First-principles data

| crystal | symmetry | method | result | experiment |
|---|---|---|---|---|
| C₂₈H₂₈N₄O₂S₂ | No. 2 | r²SCAN+rVV10 | mean Bader charge (C) 0.18 e; mean Bader charge (H) 0.09 e; mean Bader charge (O) -1.16 e; mean Bader charge (N) -1.33 e; mean Bader charge (S) -0.03 e | - |
| DyAsS | No. 62 | r2SCAN meta-GGA | sunlight absorbed by an opaque piece 54 %; daylight through a 10 nm film 38 %; width of hyperbolic range 0.00 eV; mean interband ε2 from 800 to 2500 nm 21 | - |
| Au₄CaSi | No. 63 | r2SCAN meta-GGA | volume 19.1 Å³ per atom | - |
| Pd₈NiCr₂ | No. 12 | r2SCAN meta-GGA | nearest neighbours (Cr–Pd) 2.66 Å; nearest neighbours (Ni–Pd) 2.66 Å | - |
| Bi2Ga2Al2O9 | Pbam | r2SCAN meta-GGA | electrons per atom (filled shells, Ga 4p) 0.8; band centre from the valence band top (filled shells, Ga 4p) -3.44 eV; electrons per atom (filled shells, Al 3p) 0.6; band centre from the valence band top (filled shells, Al 3p) -3.66 eV; electrons per atom (filled shells, O 2p) 5.0; band centre from the valence band top (filled shells, O 2p) -2.43 eV | - |
| BiKGeO₄ | No. 11 | r²SCAN shifted to the HSE06 gap | onset of direct absorption at 1 per μm 4.25 eV; computed onset above band gap 0.02 eV; onset of direct absorption at 10 per μm 5.06 eV; direct absorption at 589 nm 0.00 per μm; efficiency of an ideal solar cell 0.5 μm thick by direct absorption 0.0 % | - |
| La₃PN₅ | No. 140 | r2SCAN meta-GGA | field gradient Vzz (P) -1.23 ×10²¹ V/m²; field gradient's asymmetry (P) 0.00 | - |
| La2Ni2SbP | P-6m2 | r2SCAN meta-GGA | resistivity times mean free path along worst axis 58.0 ×10⁻¹⁶ Ω m² | - |
| Ba₂PbSi₂O₁₀S | No. 62 | r2SCAN meta-GGA | electrons per atom (filled shells, Si 3p) 0.9; band centre from the valence band top (filled shells, Si 3p) -4.62 eV; electrons per atom (filled shells, S 3p) 1.2; band centre from the valence band top (filled shells, S 3p) -6.43 eV; electrons per atom (filled shells, O 2p) 5.1; band centre from the valence band top (filled shells, O 2p) -2.86 eV | - |
| YbNa₃F₇ | No. 8 | r2SCAN meta-GGA | states at Fermi level with spin-orbit coupling 0.18 per eV per atom | - |
| AgSr₂O₂Cl | No. 166 | HSE06 hybrid DFT | computed least direct gap 4.41 eV; computed band gap with spin-orbit coupling 4.17 eV | - |
| InMnTlI₄ | No. 11 | r²SCAN+U+rVV10 | mean electron mass 0.58 electron masses | - |
| Pd12Au3Sb | P4/mmm | r2SCAN meta-GGA | computed band gap with spin-orbit coupling 0.00 eV | - |
| LiB(OH)4 | Pbca | r2SCAN meta-GGA | shear modulus 25.6 GPa; Young's modulus 63.6 GPa; Poisson ratio 0.24; density 1.87 g/cm³; hydrostatic bulk modulus 40.5 GPa; universal anisotropy index 0.45 | density 1.825 g/cm³ (orthorhombic) |
| Hg3OCl2 | P-1 | r²SCAN+rVV10 | volume 25.4 Å³ per atom | - |
| RhVNb₆ | No. 139 | r2SCAN meta-GGA | log moment slope with log volume 16.0; hydrostatic bulk modulus 177 GPa | - |
| InNi₂Ba | No. 194 | r2SCAN meta-GGA | volume 23.3 Å³ per atom | - |
| Al₃Au₂La | No. 191 | r2SCAN meta-GGA | permittivity at 633 nm (ε1) -1.9; permittivity at 633 nm (ε2) 20 | - |
| Rb₄HBr₂Cl | No. 10 | HSE06 hybrid DFT | computed least direct gap 4.84 eV; computed band gap with spin-orbit coupling 4.68 eV | - |
| C₃H₇N₅O₆ | No. 2 | r²SCAN + spin-orbit coupling | valence spin splitting 0.00 meV; valence spin splitting coefficient α 0.00 eV Å; conduction spin splitting 0.00 meV; conduction spin splitting coefficient α 0.00 eV Å | - |
| IrNiCo₂Sc₄ | No. 166 | r2SCAN meta-GGA | unscreened plasma energy of free electrons 4.29 eV; lowest plasmon 13.49 eV; sunlight absorbed by an opaque piece 49 %; daylight through a 10 nm film 33 %; width of hyperbolic range 0.00 eV; mean interband ε2 from 800 to 2500 nm 18 | - |
| La3Co4Al2 | C2/m | r2SCAN meta-GGA | field gradient Vzz (Al) 3.05 ×10²¹ V/m²; field gradient's asymmetry (Al) 0.30; quadrupole coupling size (Al) 10.8 MHz; highest NQR line (Al) 3.18 MHz | - |
| Ag2MgSiS4 | I-4 | r²SCAN shifted to the HSE06 gap | refractive index at long wavelengths 2.27; electronic permittivity 5.13; refractive index at 589 nm 2.37; birefringence at long wavelengths 0.053; birefringence at 589 nm 0.061; Abbe number 17 | - |
| PaEr₂Rb₂Te₆ | No. 12 | r²SCAN+rVV10 shifted to the HSE06 gap | refractive index at 589 nm (perpendicular to the ab plane) 2.30; refractive index at 589 nm (along a) 2.59; refractive index at 589 nm (along b) 2.59 | - |